compound & symmetry & method & plasma frequency [eV] & rms Fermi velocity [×10⁵ m/s] & resistivity times mean free path [×10⁻¹⁶ Ω m²] & lowest plasma frequency [eV] & highest plasma frequency [eV] & resistivity times mean free path along best axis [×10⁻¹⁶ Ω m²] \\
\hline
Ni$_{14}$FeTa & P4/mmm & r2SCAN & 3.31 & 2.01 & 12.9 & 2.74 & 3.56 & 12.0 \\